Computed values

WPd2 (Immm) | PBEsol | ρ 15.04 g/cm^3 | decomposition energy (negative if stable) -10 meV/atom | electronic DOS g(EF) 0.58 per eV per atom
InAsS (Pnma, #62) | LDA | average volume per atom 22.8 Å^3/atom
LaThN2 (R-3m, #166) | optB86b-vdW | ρ 9.35 g/cm^3 | decomposition energy (negative if stable) -11 meV/atom | electronic DOS g(EF) 0.34 per eV per atom
Ta2S9 (P-1) | HSE06 | calculated energy band gap 1.75 eV
Pb3CdSe4 (Cmmm, #65) | HSE06 (remark: without spin-orbit coupling) | calculated energy band gap 0.38 eV
Ti2Zn3Al3 (Pmmm, #47) | r2SCAN+rVV10 | modulus of elasticity in shear 88 GPa | modulus of elasticity 212 GPa
YScSe3 (Pnma), temperature: 600, bands: hse06, carriers: electrons, doping: 19 | AMSET without the carriers' screening of phonons (r2SCAN's bands fitted to HSE06's, with spin-orbit coupling) | thermoelectric power from AMSET for 10¹⁹ electrons/cm³ at 600 K -448 uV/K | AMSET-calculated power factor (PF) at 600 K, maximised over electron concentration 4.6 μW/(cm K²) | AMSET power factor at 600 K and optimal electron doping along the most favourable axis 8.0 μW/(cm K²) | best-to-worst-axis S²σ ratio at 600 K from AMSET, at the electron concentration that maximizes the best-axis S²σ 2.8 | ZT at optimal n-type doping (T = 600 K, assumed κL) 0.25
chalcopyrite CuBSe2 (I-42d, #122) | r²SCAN | net magnetization 0.00 μ_B/atom